formula  symmetry  case  functional  remark  result
protonolysis channel of the gas-phase TaCl5 + CH3C(O)OH reaction leading to Ta(CH3C(O)O)Cl4 + HCl  -  -  r2SCAN-D4//ωB97X-D3(BJ)  the same calculation in ωB97M-V missed its lab check on transition metals' reaction enthalpies  reaction enthalpy ΔHr (298 K) -39.1 kJ/mol
dissociation of adsorbed MoOF4 into adsorbed MoF4 and O on CH3-precovered Mo(110) (7.1 CH3 per nm²)  -  A = 1.12 nm²  rev-vdW-DF2  this method missed its lab check on clean surfaces' barriers; the layer rearranges into a higher form than its reference, and a lower one may exist  forward barrier Ea,fwd, referenced to the adsorbed reactant 0.34 eV; ΔΔE_TS (covered − clean, each vs. gas phase) 1.99 eV
amorphous gallium zinc oxide with an atomic Ga:Zn ratio of 5:1  -  O atom (bonded to 3 Ga; 2.89 Å from the defect) at interstitial H (charge -1; as H on metal; nearest metals Ga at 1.6 Å, Ga at 2.1 Å, Ga at 2.5 Å, Ga at 3.0 Å and Ga at 3.7 Å)  LAK on r2SCAN geometries  such values missed their lab check; a learned potential made the glass; usually not the lowest form at this charge; includes a lasting rearrangement of the glass  ¹⁷O C_Q 3.97 MHz
Si  -  interstitial hydrogen atom complexed with substitutional gold (H_i–Au_Si), most favourable atomic arrangement for each defect charge  DD-r2SCAN  -  relaxation volume of the defect with charge -1, electron chemical potential at the VBM 5.0 Å³; trace of the relaxation volume tensor for q = -1, EF at the CBM 7.7 Å³; min. slope of formation energy vs. (001) biaxial tensile strain across orientational variants of the defect, q = -1, EF = VBM -66 meV/%; largest (most positive) strain derivative of the formation energy among defect orientations, (001) biaxial tension, charge state -1, Fermi level at the valence band maximum -25 meV/%; strain derivative of the defect formation energy for uniaxial stress along [110] (tensile strain positive), charge state -1, EF at the VBM, minimum over defect orientations -80 meV/%; max. dE_f/dε over orientations (uniaxial stress ∥ [110], tensile ε > 0, q = -1, EF = E_VBM) 18 meV/%
non-crystalline HfO2 layer over a non-crystalline InGa3Zn2O8 underlayer  -  In atom (bonded to 5 O at 2.04 to 2.34 Å; 2.9 Å from the defect's centre; 3.6 Å into the amorphous InGa3Zn2O8 from the interface) at C on O's site with added H (charge +7; 2.9 Å into the amorphous InGa3Zn2O8 from the interface) in a stack  PBEsol ΔSCF on HSE06 geometries  atoms' shifts narrowly missed their lab check; one small model of the interface; includes a wider rearrangement of the stack; an unsure alignment; atoms move off their sites  EB(In 3d, with defect) − EB(In 3d, same atom without defect) 0.75 eV; In 3d core-level shift in the initial-state approximation, with respect to the same atom in the absence of the defect 0.71 eV; contribution of final-state screening to the indium 3d XPS shift compared with the same atom without the defect 0.04 eV
transition state of the gas-phase ligand exchange Ni(Me-amd)2 + AlH3 → NiH(Me-amd) + AlH2(Me-amd)  -  triplet path, step 2 of 2; Me-amd: N,N'-dimethylacetamidinate  ωB97X-D3(BJ)  -  magnitude of the imaginary wavenumber 152 cm⁻¹; d(Ni–Al) of the additional bond between the reactants 2.33 angstrom; Ni-Al Mayer bond order (extra bond between the reactants) 0.45; d(Ni–H) of the additional bond between the reactants 1.71 angstrom; Ni-H Mayer bond order (extra bond between the reactants) 0.40; Hirshfeld charge of the first reactant fragment 0.05 e
reaction HCOOH* → HCO* + OH* on Ru(0001) precovered with 1.9 (MeCp) per nm²  -  A = 1.59 nm²  RPBE//rev-vdW-DF2  not checked against measurements; an adsorbed state may be short-lived  surface reaction energy ΔE, each adsorbate in its own cell -0.32 eV
a single Ti adatom on Mg(0001)  -  -  r2SCAN+rVV10  -  d(ad–Mg), shortest, most stable site 2.89 angstrom; adsorption height at the most stable site, measured from the clean surface's topmost atom 2.01 angstrom; abs(ms) of the adatom from Hirshfeld partitioning, lowest-energy adsorption site 2.67 Bohr magnetons
hydroxylated monoclinic ZrO2(-111), with 4.5 bridging OH per nm²  -  Cl atom (bonded to Ta) of intact adsorbed TaCl5, coverage 0.75 per nm²  PBEsol ΔSCF on r2SCAN+rVV10 geometries  its lab check passed, but had no case like this; a bond of the surface opens  Cl 2p3/2 binding energy (referenced to the vacuum level of the adsorbate-free surface, calibrated to one measured line) 202.94 eV
a-In–Ga–Zn–O with cation ratio In:Ga:Zn = 2:3:1  -  O atom (bonded to 2 Ga and 1 Zn; 3.51 Å from the defect) at an O vacancy (charge 0; the missing O was bonded to 2 Ga and 1 Zn; nearest metals Ga at 1.5 Å, Zn at 1.8 Å, In at 2.5 Å, Ga at 3.0 Å and Zn at 3.2 Å)  r2SCAN  such values missed their lab check; a learned potential made the glass  ¹⁷O C_Q 6.08 MHz; EFG asymmetry parameter η 0.53
peroxyacetic acid/HF oxidation of the Ge-H bond in the SiGe cluster model GeH(SiH3)2-H, in water  -  one-step oxidation mechanism, with 3 additional explicit waters, etchant as a preformed complex at 1 M  LC-ωPBE-D3(BJ)/SMD//B3LYP-D4  this method missed its lab check; the change with temperature is unreliable; B3LYP-D4 and ωB97M-V disagree, so the saddle may be misplaced; ωB97M-V's barriers for Ge and SiGe are far above those from measured etch rates  log10 of the reaction rate per bond in 1/s from the Eyring equation at 80 °C with the preassociated etchant complex at 1 M -9.8
reaction Rh(acac)(cod)* + O* → Rh(CH3C(O)CHC(CH2)O)(cod)* + OH* on Rh(111) precovered with 5.1 O per nm²  -  1.57 nm² cell, acac: acetylacetonate, cod: 1,5-cyclooctadiene  r2SCAN+rVV10//rev-vdW-DF2  the same calculation in rev-vdW-DF2 missed its lab check on clean surfaces' barriers; the slab's lower magnetic state isn't used  Ea relative to separately adsorbed reactants 0.75 eV
MgO  Fm-3m  F on O's site next to Li on Mg's site, charge 0, atom: O with 1 Li at 2.00 Å and 5 Mg at 2.04 to 2.08 Å, 2.0 Å from the defect  r2SCAN ΔSCF  such values missed their lab check  O 1s core-electron binding energy shift (ΔCEBE) relative to the pristine lattice -0.33 eV; initial-state O 1s binding-energy shift with respect to the pristine crystal -0.37 eV; ΔEB(O 1s) due to final-state effects (vs. the pristine host) 0.04 eV
hexagonal VSi2  P6222, no. 180  helium trapped by the vanadium vacancy  PBEsol on rescaled r2SCAN geometries  not checked against measurements  log₁₀ cv for 50% He trapping at 100 °C (cv in vacancies per host atom) -49.3; log₁₀ cv for 50% He trapping at 400 °C (cv in vacancies per host atom) -27.3; log₁₀ cv for 50% He trapping at 800 °C (cv in vacancies per host atom) -17.0
BN  F-43m  C on B's site next to interstitial H, charge 0, C3v symmetry, local vibrational mode: the highest of 2, mainly a stretch of C-H  HSE06 at r2SCAN's lattice  rough, as the stretch pulls hard on its neighbours  harmonic vibrational wavenumber 2801 cm⁻¹
Ge  -  substitutional sulfur complexed with substitutional boron (S_Ge–B_Ge), at the measured lattice, charge 0, spin 1/2, about Cs symmetry, nucleus: Ge with 4 Ge at 2.45 Å, 6.12 Å from the atom with the most spin, mean of 2 alike  r2SCAN on HSE06 geometries  -  integrated spin magnetization in the atom's Voronoi volume 0.022 electrons
Ta at the coincidence interface of Cu(111) with Ta-terminated trigonal Ta2N(0001)  -  substituting for Cu 3.2 Å from the interface plane, one solute atom per 0.72 nm², matched at 13:9 surface cells, rotated by 13.9°, Ta2N strained by -1.2% and -1.2%  r2SCAN  not checked against measurements; an idealized interface, with no sites tried inside the Ta2N  energy of the segregated solute minus that of the solute on a substitutional site in bulk Cu -0.29 eV
4H-SiC  -  interstitial molybdenum atom (Mo_i), 4H polytype, charge +2, spin 1, about Cs symmetry, nucleus: Si with 4 C at 1.77 to 2.07 Å and 1 Mo at 2.20 Å, 2.2 Å from the atom with the most spin  r2SCAN on HSE06 geometries  the ground state is unsure; the isotropic part lacks core polarization  Fermi-contact hyperfine coupling a for silicon-29 11.2 MHz; silicon-29 dipolar hyperfine coupling constant (A∥ − A_iso)/2 -0.82 MHz
the aqueous cleavage of the Si-Si bond of SiF3-SiF3 (a cluster model of silicon) by OH⁻  -  3 further explicit waters, etchant at 1 mol/L, associative path  LC-ωPBE-D3(BJ)/SMD//B3LYP-D4  this method missed its lab check  effective activation Gibbs energy at 25 °C (maximum rise above the lowest preceding minimum, reactants included) 58.6 kJ/mol; base-10 logarithm of the per-bond Eyring rate in s⁻¹ at 25 °C and an etchant concentration of 1 mol L⁻¹ 2.5
Ni(111) with one atom added on the surface  -  reaction Ni(hfac)* → Ni(hfac)(g) at the added Ni atom (originally bonded to 3 Ni), cell area 1.30 nm²  r2SCAN+rVV10  not checked against measurements  E_des(etch product) 3.45 eV
H interstitial in amorphous In-Sn-Zn-O (In:Sn:Zn = 1:1:1)  -  charge -1, hydroxyl configuration, O coordinated to Zn at 1.98 Å and In at 2.09 Å, second-nearest O to H at 2.72 Å  r2SCAN  a learned potential made the glass; this method's wavenumbers just missed their lab check  calculated harmonic O-H stretch frequency 3223 cm⁻¹; d_O-H 0.986 angstrom; Bader charge on H 0.49 e
GaP  -  osmium incorporated on the gallium sublattice (Os_Ga), charge 0, spin 1/2, about C3v symmetry, nucleus: P with 1 Os at 2.27 Å and 3 Ga at 2.37 to 2.40 Å, 2.27 Å from the atom with the most spin, mean of 3 alike  HSE06  the isotropic part lacks core polarization  isotropic ³¹P hyperfine coupling constant -24.5 MHz; ³¹P anisotropic hyperfine coupling constant b (A∥ = a + 2b) 5.00 MHz
hexagonal La2O3  P-3m1, no. 164  zirconium incorporated on the lanthanum sublattice complexed with strontium incorporated on the lanthanum sublattice (Zr_La–Sr_La), most favourable atomic arrangement for each defect charge  HSE06  not checked against measurements  Ω_rel at q = 0 -4.5 Å³; slope of the defect formation energy versus biaxial strain in the (001) plane (tensile positive) for charge state 0 92 meV/%; dE_f/dε for uniaxial stress ∥ [100] (ε > 0 in tension, q = 0, min. over orientations) -27 meV/%; dE_f/dε for uniaxial stress ∥ [100] (ε > 0 in tension, q = 0, max. over orientations) 37 meV/%
subsurface nitrogen occupying an interstitial position in Cu(111)  -  5 N* per cell, areal density 9.9 nm⁻², weakest-binding one moved to its minimum-energy site in the first 2.15 Å under the surface, other N* staying adsorbed  rev-vdW-DF2  the layer reconstructs the surface, and other reconstructions may be lower; metastable, as a structure with a displaced host atom lies over 1 eV lower  vertical position of N above the clean surface's outermost atoms -0.90 angstrom; shortest d(N–Cu) 1.87 angstrom; d(N–N) to the nearest other atom of the adlayer 3.48 angstrom; N Bader charge -1.14 e